DFT results

Q: What does DFT-r2SCAN give for YRhIrGe2 (P4/nmm)?
A: The ρλ along the worst axis is 25.5 ×10⁻¹⁶ Ω m².

Task: estimate the DFT-HSE06 result for RaHAt (P4/nmm).
Answer: theoretical electronic band gap 3.7 eV

Task: estimate the r2SCAN with spin–orbit coupling result for (NH4)2PtBr6 (Fm-3m).
Answer: magnitude of the valence-band spin splitting 0.00 meV, linear-in-k valence-band spin-splitting parameter 0.00 eV Å, conduction-band spin splitting 0.00 meV and coefficient α of the linear-in-k spin splitting in the conduction band 0.00 eV Å

Q: What does DFT-r2SCAN give for Tm3Pt2Ga9 (Immm)?
A: The CIELAB lightness L* is 80, the CIE a* is 0.00, the CIE 1976 b* coordinate is 0.00 and the CIE 1976 a,b chroma is 1.

Task: estimate the DFT-r2SCAN result for Li8TaNb7O24 (R3).
Answer: bulk modulus B 119 GPa

Q: What does DFT-r2SCAN give for Pd4AgP (C2/c)?
A: The CIELAB lightness L* is 77, the CIE a* is 0.00, the CIE 1976 b* coordinate is 2 and the CIE 1976 a,b chroma is 2.

Q: What does DFT-r2SCAN give for BaSr2F7 (C2/m)?
A: The electric field gradient Vzz at Ba is -1.90 ×10²¹ V/m², the EFG asymmetry parameter η at the Ba site is 0.17, the unsigned quadrupole coupling constant (QCC) of Ba is 10.8 MHz, the frequency of the uppermost Ba NQR line is 5.44 MHz, the electric field gradient Vzz at Sr is 3.15 ×10²¹ V/m² and the EFG asymmetry parameter η at the Sr site is 0.13.

Task: estimate the DFT-r2SCAN result for Sc2CoNiGa4 (Amm2).
Answer: electric field gradient Vzz at Co 2.50 ×10²¹ V/m², EFG asymmetry parameter η at the Co site 0.41, unsigned quadrupole coupling constant (QCC) of Co 25.4 MHz, frequency of the uppermost Co NQR line 5.35 MHz, electric field gradient Vzz at Ni 2.39 ×10²¹ V/m² and EFG asymmetry parameter η at the Ni site 0.43